First-principles data

At the r2SCAN+rVV10 level, a freestanding rutile-type GeO$_2$ (P42/mnm) nanosheet with (110) faces and a thickness of 4 cation layers (2×1 cell, with 1 NH3 taken up on each face per 36 Å² cell) (remark: not checked against measurements) shows an effective coordination number in cation layer 1 from the surface, averaged over both faces of 5.6 and an effective coordination number in cation layer 2 from the surface, averaged over both faces of 6.0.
At the ωB97M-V//ωB97X-D3(BJ) level, the polar dissociation of an isolated SbO$_2$Cl molecule to SbO$_2$⁺ and Cl⁻ by electron impact (remark: not checked against measurements; unsure, as CCSD(T) disagrees; a ground state's spin is unsure) shows a thermodynamic energy threshold E$_{thr}$ at 0 K of 8.88 eV.
According to GGA-PBEsol, the band of the Si-H stretch of SiH bonded to C and two Si (one mode per cell) at the reacting site after the step Si2H6(g) → Si2H5* + H* (at the two atoms of one dimer (bare Si and bare C)) on clean Si(001)-2×1 (2.4 nm² cell) (remark: not checked against measurements; the product may have lower forms) has an infrared intensity I$_⊥$ (per cell, field perpendicular to the surface plane) of 6.1 km/mol.
According to LAK + defect scattering theory, Ti on Nb's site in NbSi2 [P6222] (remark: not checked against measurements) has a Δρ$_0$,avg/c in the dilute limit of 11.0 μΩ cm per at.%.
According to r2SCAN meta-GGA, an O atom (bonded to 2 In and 1 Ga; 3.82 Å from the defect) at interstitial H (charge -1; as a hydroxyl; nearest metals Ga at 2.4 Å, In at 2.6 Å, Ga at 2.6 Å, In at 3.0 Å and Zn at 3.1 Å) in amorphous mixed oxide of indium, gallium and zinc in the atomic proportions 2:3:1 (remark: such values missed their lab check; a learned potential made the glass; metals trap two of the electrons, and in HSE06 such forms are almost never as stable as charge +1) has a ¹⁷O C_Q of 4.75 MHz and an electric field gradient asymmetry parameter of 0.36.
At the transition-state theory on rev-vdW-DF2//r2SCAN+rVV10 level, the reaction [C2H3O2]* + Hf(NMe2)4 → NMe2* + [C2H3O2]Hf(NMe2)3* (Hf(NMe2)4 = tetrakis(dimethylamido)hafnium) at a full inhibitor layer of acetic acid (bound by AcOH + OH* → C2H3O2* + H2O; 5.6 per nm²) on Cu2O(100) with 5.6 bridging OH per nm² (a model of copper's native oxide) (1.43 nm² cell, gas at 10 Pa) (remark: not checked against measurements; an unconfirmed saddle; in the adsorbed product the ligand only bridges to the surface; with estimated vibrations) shows a log10 of the reverse rate constant in s⁻¹ at 250 °C of 3.5.
According to r2SCAN meta-GGA, O on N's site in wurtzite AlN [P63mc] (charge -1) (remark: such values missed their lab check) has an initial-state N 1s core-level binding energy shift relative to the pristine crystal, averaged over 2 atoms at 2.6 Å from the defect center (lower value of 2 inequivalent site types at that distance) of -0.73 eV, an initial-state chemical shift of the nitrogen 1s binding energy, referenced to the perfect lattice, for the atom with the higher value of 2 distinct kinds lying 2.6 Å from the centre of the defect of -0.63 eV, an initial-state N 1s BE shift vs. pristine bulk (one atom, 2.7 Å from defect center) of -0.63 eV, an initial-state N 1s core-level binding energy shift relative to the pristine crystal, averaged over 2 atoms at 3.2 Å from the defect center (lower value of 2 inequivalent site types at that distance) of -0.33 eV, an initial-state chemical shift of the nitrogen 1s binding energy, referenced to the perfect lattice, for the atom with the higher value of 2 distinct kinds lying 3.2 Å from the centre of the defect of -0.20 eV and an initial-state N 1s BE shift vs. pristine bulk (one atom, 3.4 Å from defect center) of -0.52 eV.
According to DD-RSH-CAM, interstitial N in rutile tin dioxide has a nearest-neighbour N–O distance, charge state +3 of 1.22 Å, a nearest-neighbour N–O distance, charge state +2 of 1.30 Å, a nearest-neighbour N–O distance, charge state +1 of 1.18 Å and a nearest-neighbour N–O distance, charge state 0 of 1.31 Å.
According to r2SCAN on r2SCAN+rVV10 geometries, the reaction Zn-O + H2O → Zn-OH + H-O of one molecule with one Zn-O bond in amorphous phase of InGaZnO$_4$ (at one 1.89 Å bond picked as typical, with the attacked Zn bonded to 4 O, and the leaving O to 2 Ga and 1 Zn at angles of 114° and 128° to the bond) (remark: the same calculation in r2SCAN+rVV10 missed its lab check on reaction energies; a learned potential made the glass; other bonds change too; the search is unsure in glasses with a metal; the attacked bond doesn't fully break) has an E(product) − E(empty glass) − E(free molecule) of 0.25 eV.
At the harmonic transition-state theory on optB88-vdW//rev-vdW-DF2 level, the dissociation of adsorbed RuCl₂(CO) into adsorbed RuCl(CO) and adsorbed Cl on the Ru/Si-terminated (110) surface of CsCl-type RuSi (remark: the same calculation in rev-vdW-DF2 missed its lab check on barriers; the saddle has no imaginary mode on a rigid slab) shows a log₁₀ of the forward rate constant k$_f$ (s⁻¹) at 200 °C of 11.2, a log₁₀ of the forward rate constant k$_f$ (s⁻¹) at 300 °C of 11.5, a log₁₀ of the forward rate constant k$_f$ (s⁻¹) at 400 °C of 11.7 and a log10 of the backward rate constant in site⁻¹ s⁻¹ at 300 °C and unit coverages of 11.6.
According to rev-vdW-DF2, HCl on Cl-precovered Ru(0001) (7.9 Cl/nm²) (1.02 nm² cell) (remark: this method missed its lab check on clean surfaces) has an adsorption energy E$_{ads}$ (negative = bound) of -0.16 eV.
At the transition-state theory on optB88-vdW//r2SCAN+rVV10 level, the reaction HfCl4 → HfCl3* + Cl* at a full inhibitor layer of butylamine (bound by BuNH2 → C4H10N* + ½ H2; 6.1 per nm²) on bare Cu(111) (1.48 nm² cell, gas at 10 Pa) (remark: not checked against measurements; a product has no bond to the surface, and might desorb; an inhibitor lifts off the surface, over an unknown barrier; from a constrained structure, not a true saddle; includes a rearrangement of the surface; the inhibitors move aside, over an unknown barrier; with estimated vibrations) shows a log10 of the reverse rate constant in s⁻¹ at 250 °C of 0.6.
According to r2SCAN+rVV10 with HSE06 band edges, interstitial Cl in ordered In$_{0.75}$Al$_{0.25}$As [P$\bar{4}$3m] (an ordered alloy, in the growth that favours it most, with chemical potentials relative to the elements of -2.07 eV for Cl) (remark: a lower state may be missing; not checked against measurements) has a defect formation energy ΔH$_D$,q (q = +1, E$_F$ = E$_V$) of 1.96 eV, a defect formation energy ΔH$_D$,q (q = 0, E$_F$ = E$_V$) of 2.89 eV, a defect formation energy ΔH$_D$,q (q = -1, E$_F$ = E$_V$) of 3.63 eV and a defect formation enthalpy with the Fermi energy at midgap of 2.48 eV.
At the r2SCAN+rVV10 level, a loss peak (mostly the O-H stretch of weakly hydrogen-bonded OH bonded to Si; the lower in wavenumber of 2 such) in the infrared difference spectrum (after less before, reacting groups only, field normal to the surface, 20 cm-1 line width) of the step O-H* + O-HfCl3* → (O)2HfCl2* + HCl (earlier: HfCl4 binds at O-H and loses Cl as HCl) on amorphous SiO$_2$ with 4.1 OH/nm² (1.5 nm² cell) (remark: such values missed their lab check in r2SCAN+rVV10; one small patch, and a learned potential made the glass; the product may have lower forms) shows a band position (harmonic approximation) of 3719 1/cm.
At the GGA-PBEsol level, HfO$_2$ (Pca2₁) ((011) film at 0% biaxial strain, lowest unconstrained path found for polarization reversal in 32 formula units) (remark: not checked against measurements) shows a ferroelectric switching energy barrier of 52.3 meV per formula unit.
According to a collision-limit estimate on r2SCAN-D4//PBE0-D3(BJ), the gas-phase reaction [Sn(OiPr)4]2 → 2 Sn(OiPr)4 (remark: not checked against measurements) has a log10 of the upper limit to the high-pressure-limit rate constant (s⁻¹) at 200 °C of 5.6, a log10 of the upper limit to the high-pressure-limit rate constant (s⁻¹) at 300 °C of 8.2 and a log10 of the upper limit to the high-pressure-limit rate constant (s⁻¹) at 400 °C of 9.9.